Calculated properties

At the r2SCAN+rVV10 level, the anti-Ruddlesden-Popper Ca4P2O (001)/hexagonal BN (0001) interface shows an ideal work of separation of 0.34 J/m2, a smallest cross-interface atomic separation of 3.07 Å and an interface dipole Δ of 0.54 eV.
At the r2SCAN+rVV10 level, the hexagonal TaB2 (10-11)/C40 NbGe2 (0001) interface shows an ideal work of separation of 2.98 J/m2, a smallest cross-interface atomic separation of 2.25 Å and an interfacial contact potential of 0.17 eV.
According to r2SCAN+rVV10, the β-In2S3 (001)/tetragonal InGaP2 (001) [zincblende (100)] interface has an ideal work of separation of 1.53 J/m2, a smallest cross-interface atomic separation of 2.45 Å and an interface dipole Δ of 1.51 eV.
At the r2SCAN+rVV10 level, the rhombohedral AgScO2 (0001)/c-BN (110) interface shows an ideal work of separation of 1.08 J/m2, a smallest cross-interface atomic separation of 2.09 Å and an interface dipole Δ of -0.79 eV.